HSE06 gives Pt4Rb2SeS5 (space group Cm, No. 8) a Se–neighbour distance averaged over the 3 closest atoms of 2.459 Å and a S–neighbour distance averaged over the 3 closest atoms of 2.351 Å.
r2SCAN+D3(BJ) predicts that Mo2TaSe4S2 (space group Cm, No. 8) has a Se–neighbour distance averaged over the 3 closest atoms of 2.542 Å and a S–neighbour distance averaged over the 3 closest atoms of 2.430 Å.
HSE06+D3 predicts that Ga2TeSe (space group P2/m, No. 10) has a Se–neighbour distance averaged over the 3 closest atoms of 2.485 Å.
HSE06 predicts that Ag2SeS3 (space group Cc, No. 9) has a Se–neighbour distance averaged over the 3 closest atoms of 2.189 Å.
r2SCAN+D3(BJ) predicts that SnPt2SSe5 (space group Cm) has a Se–neighbour distance averaged over the 3 closest atoms of 2.583 Å.
r2SCAN+D3(BJ) predicts that Ga4Se3S (space group Cm, No. 8) has a Se–neighbour distance averaged over the 3 closest atoms of 2.447 Å and a S–neighbour distance averaged over the 3 closest atoms of 2.354 Å.
r2SCAN gives Zr4AsSe3S2 (space group C2/m) a Se–neighbour distance averaged over the 3 closest atoms of 2.713 Å and a S–neighbour distance averaged over the 3 closest atoms of 2.609 Å.
r2SCAN+D3(BJ) gives Nb4Se3S5 (space group Cm, No. 8) a Se–neighbour distance averaged over the 3 closest atoms of 2.599 Å and a S–neighbour distance averaged over the 3 closest atoms of 2.473 Å.
HSE06 predicts that Cu3Sc3Se4S2 (space group Cm, No. 8) has a Se–neighbour distance averaged over the 3 closest atoms of 2.524 Å and a S–neighbour distance averaged over the 3 closest atoms of 2.389 Å.
HSE06 gives AlAgSiTe3Se (space group P1, No. 1) a Se–neighbour distance averaged over the 3 closest atoms of 2.481 Å.
r2SCAN+D3(BJ) predicts that Al2Se2S3 (space group C2/m) has a Se–neighbour distance averaged over the 3 closest atoms of 2.484 Å.
r2SCAN+D3(BJ) predicts that Mo3TaSeS5Te2 (space group Cm, No. 8) has a Se–neighbour distance averaged over the 3 closest atoms of 2.541 Å and a S–neighbour distance averaged over the 3 closest atoms of 2.413 Å.
r2SCAN+D3(BJ) gives Pt3TeSe5 (space group Cm, No. 8) a Se–neighbour distance averaged over the 3 closest atoms of 2.529 Å.
r2SCAN predicts that Pb2Ta2Se3S (space group Cm, No. 8) has a Se–neighbour distance averaged over the 3 closest atoms of 2.595 Å and a S–neighbour distance averaged over the 3 closest atoms of 2.473 Å.
r2SCAN+rVV10 predicts that Sn3Sb6Te7Se5 (space group P1, No. 1) has a Se–neighbour distance averaged over the 3 closest atoms of 2.914 Å.
PBEsol predicts that Hg4Au3AgSe3S (space group P1, No. 1) has a Se–neighbour distance averaged over the 3 closest atoms of 2.478 Å.